Computed values

- SiMe3Cl adsorbed on amorphous HfO2 with 6.7 F per nm², coverage 0.84 per nm², intact: r²SCAN+rVV10 (remark: not checked against measurements; one small patch, and a learned potential made the glass; the surface is metastable, as it has a lower form) adsorption energy (negative if bound) -0.97 eV
- atomic Cl adsorbed on amorphous SiO2 with 4.1 Si-CH3 per nm², coverage 0.69 per nm²: rev-vdW-DF2//r²SCAN+rVV10 (remark: not checked against measurements; one small patch, and a learned potential made the glass; at best metastable, as a reacted form is lower in r2SCAN+rVV10) adsorption energy (negative if bound) -0.47 eV, adsorption energy (against half a free Cl2 molecule) 0.95 eV
- TiI4 adsorbed at the bare (0001) face of α-Al2O3, coverage 0.73 per nm², intact: HSE06-D3//r²SCAN+rVV10 (remark: not checked against measurements; partly dissociated, with a bond stretched by over 18%; at best metastable, as a reacted form is lower in r2SCAN+rVV10) adsorption energy (negative if bound) -3.82 eV
- H2S adsorbed on Si(111), with one F on each top Si atom, coverage 0.87 per nm², intact: RPA@PBEsol//r²SCAN+rVV10 (remark: not checked against measurements; an idealized termination) adsorption energy (negative if bound) -0.05 eV
- C2H2 on an otherwise clean Mo(110) surface, coverage 0.89 per nm², intact: r²SCAN+rVV10 (remark: this method missed its lab check) adsorption energy (negative if bound) -4.47 eV
- H2 on O-precovered Ru(10-15) (8.9 O/nm²), 1.35 nm² cell: rev-vdW-DF2 (remark: this method missed its lab check on clean surfaces; the search may have missed a lower arrangement of the layer) adsorption energy (negative if bound) -0.21 eV
- SiH3(NMe2) adsorbed on β-Si3N4(0001) with 6.0 NH2 and 6.0 NH per nm², coverage 0.67 per nm², intact: CCSD(T)-corrected RPA+rSE//r²SCAN+rVV10 (remark: not checked against measurements) adsorption energy (negative if bound) -0.35 eV